BaCaPdCd (R3m) was studied in DFT-PBEsol, where its formation energy per atom equals -0.4 eV/atom.
Mg1 S3 Zn2 (No. 119) (at 3 GPa) was studied in PET-OMat-S (machine-learned potential), where its volume per atom equals 20 A^3/atom.
Within vdW-DF-cx, Cr1 Cu2 S4 (No. 121) is found to have a volume per atom of 19 A^3/atom.
Ge1 Hf1 O8 Zr2 (No. 111) was studied in hybrid DFT (HSE06), where its calculated Eg^dir equals 5.613 eV.
Within DFT-PBEsol, Ca1 Pb2 Sn1 Te4 (No. 10) (uniaxially strained by +2.4% along [001], zero transverse strain) is found to have a calculated Eg^dir of 0.541 eV.
Ca3 S4 Sb2 Te2 (No. 166) was studied in SCAN+rVV10, where its electron effective mass m* equals 0.23 m_e.
Within DFT (r2SCAN), In2ZnSiTe4 (I-42m) (remark: doubtful: the gap is so narrow that the bands may be crossed or inverted) is found to have a calculated band gap of 0.0 eV.
Within optB88-vdW, As1 B5 N2 P2 (No. 160) (remark: doubtful: it includes the strain energy of another functional's geometry) is found to have a formation energy per atom of -0.2 eV/atom.